Computed values

Ar-doped Σ13 (320)[001] symmetric tilt grain boundary in fcc Cu, substituting on the most open Cu site, one solute atom per 0.69 nm² | r2SCAN (remark: this method missed its lab check) | segregation energy ΔE_seg from a bulk Cu substitutional site (negative if bound): -1.61 eV